When an O atom (bonded to 3 In at 2.12 to 2.38 Å) in InGaZnO₄ in a low-density amorphous state at 4.75 g/cm³ (quenched structure 3, no defects) is calculated with r2SCAN with semicore states (remark: such values missed their lab check; a learned potential made the glass), the ¹⁷O QCC (C_Q) is 5.67 MHz.